Computed values

crystal	space group	method	calculated width of the largest electronic gap close to E_F [eV]	calculated occupied-unoccupied gap [eV]
AlScInN3	P3m1	PBEsol	1.615	1.615